First-principles data

Compound; Symmetry; Case; Theory; Remark; Result
LuB2C; Pbam; -; HISS; -; electronic density of states near the Fermi level (within about 0.4 eV) 0.136 states/eV per atom
InGa4P2Sb3; Cm; S substituting for Sb (next to 2 Ga and 2 In), 1 in 9; hybrid DFT (HSE06); -; electronic density of states near the Fermi level (within about 0.4 eV) 0.136 states/eV per atom
Nb5Al; C2/m; Ga substituting for Al, 1 in 4; optB88-vdW; -; electronic density of states near the Fermi level (within about 0.4 eV) 0.937 states/eV per atom
In4NPAs2; P-42m; neutral As vacancy, 32-atom cell; HSE12s; -; electronic density of states near the Fermi level (within about 0.4 eV) 0.146 states/eV per atom
MoAl5; C2/c; Sr_Mo defect, substitution level 1/6; DFT (r2SCAN); -; electronic density of states near the Fermi level (within about 0.4 eV) 0.290 states/eV per atom
HfNb2C3; P-3m1; Ta substituting for Nb, 1 in 8; DFT (r2SCAN); -; electronic density of states near the Fermi level (within about 0.4 eV) 0.287 states/eV per atom
Pd16Se7; I-43m; -; DFT (r2SCAN); -; electronic density of states near the Fermi level (within about 0.4 eV) 0.567 states/eV per atom
HfSTe; P3m1; -; DFT (LDA); -; electronic density of states near the Fermi level (within about 0.4 eV) 0.247 states/eV per atom
Co2Pt; Pnma; neutral Co-on-Pt antisite, 24-atom cell; SOGGA11; -; "electronic density of states near the Fermi level (within about 0.4 eV) 1.222 states/eV per atom; spin polarization near EF -56.82 %; cell spin magnetic moment 32.19 Bohr magnetons; maximum atom-resolved spin moment 1.800 Bohr magnetons"
VPd2Zn; P4/mmm; neutral Pd_Zn defect, calculated in a cell of 32 atoms; DFT (r2SCAN); -; electronic density of states near the Fermi level (within about 0.4 eV) 0.668 states/eV per atom
PdZn7; Fm-3m; neutral O_i defect, calculated in a cell of 32 atoms; HSEsol; -; electronic density of states near the Fermi level (within about 0.4 eV) 0.197 states/eV per atom
ordered Hf0.75Ti0.25Se1.5Te0.5; P2/m; Sb_Se defect (next to 3 Hf), substitution level 1/24; HSE12s; -; electronic density of states near the Fermi level (within about 0.4 eV) 0.160 states/eV per atom
In3Au3PdSn2; P3m1; Sb_Sn defect (10-fold site), substitution level 1/8; DFT (r2SCAN); -; electronic density of states near the Fermi level (within about 0.4 eV) 0.347 states/eV per atom
PdCu5Zn6; C2/m; -; OFR2; -; electronic density of states near the Fermi level (within about 0.4 eV) 0.288 states/eV per atom
VMnIrNi; Pmmm; Fe_V defect, substitution level 1/8; DFT (PBEsol); doubtful; "electronic density of states near the Fermi level (within about 0.4 eV) 0.895 states/eV per atom; spin polarization near EF 6.22 %; cell spin magnetic moment 13.96 Bohr magnetons; maximum atom-resolved spin moment 2.335 Bohr magnetons"
Si8C7Ge; Pmm2; -; DFT (PBEsol); -; electronic density of states near the Fermi level (within about 0.4 eV) 0.075 states/eV per atom
MnRu2As; Fm-3m; -; DFT (PBEsol); -; "electronic density of states near the Fermi level (within about 0.4 eV) 0.596 states/eV per atom; spin polarization near EF 77.46 %; maximum atom-resolved spin moment 3.317 Bohr magnetons"
Ti2PtPd; Cmmm; Au_Pd defect, substitution level 1/8; DFT (r2SCAN); -; electronic density of states near the Fermi level (within about 0.4 eV) 1.050 states/eV per atom
PdAuSnBi; P3m1; -; hybrid DFT (HSE06); -; electronic density of states near the Fermi level (within about 0.4 eV) 0.373 states/eV per atom
A15 Cr3Ir; -; Sn_Ir defect, x_Sn = 25%; HSE12; -; electronic density of states near the Fermi level (within about 0.4 eV) 0.549 states/eV per atom
NiAs-type titanium monosulfide; -; C_S defect, substitution level 1/18; DFT (r2SCAN); -; electronic density of states near the Fermi level (within about 0.4 eV) 0.634 states/eV per atom
AgCu2Al; P4mm; neutral V_Cu defect (9-fold site), calculated in a cell of 32 atoms; PBEsol+D3(BJ); -; electronic density of states near the Fermi level (within about 0.4 eV) 0.278 states/eV per atom
La2NiN2; I4/mmm; neutral V_Ni defect, calculated in a cell of 25 atoms; optB88-vdW; -; electronic density of states near the Fermi level (within about 0.4 eV) 0.409 states/eV per atom
LaHf2Ir2; I4/mmm; neutral V_Ir defect, calculated in a cell of 25 atoms; hybrid DFT (HSE06); -; electronic density of states near the Fermi level (within about 0.4 eV) 0.732 states/eV per atom